First-principles data

Calculations on rhombohedral TiTa3Nb2Ge3 (space group No. 146) with MS1 (remark: doubtful: the cell and its end members may not have kept one structure) yield an energy of mixing ΔE_mix (reference states: TiNb5Ge3 and TiTa5Ge3, both in space group R3) of 4.266 meV atom⁻¹.
Calculations on TiTa2Nb3Ge3 (space group R3) with r²SCAN (remark: doubtful: the cell and its end members may not have kept one structure) yield an energy of mixing ΔE_mix (reference states: TiNb5Ge3 and TiTa5Ge3, both in space group R3) of -1.255 meV atom⁻¹.
Calculations on rhombohedral TiTa4NbGe3 (space group No. 146) with r²SCAN (remark: doubtful: the cell and its end members may not have kept one structure) yield an energy of mixing ΔE_mix (reference states: TiNb5Ge3 and TiTa5Ge3, both in space group R3) of 3.232 meV atom⁻¹.